First-principles data

According to PET-OMat-S (machine-learned potential), Y2CuAl (P4/mmm) (remark: without LO-TO splitting) has a highest zone-center phonon frequency of 240 cm⁻¹.
At the MACE-MPA-0 (machine-learned potential) level, Nb2TaVGe2 (Immm) (remark: without LO-TO splitting) shows a highest zone-center phonon frequency of 273 cm⁻¹.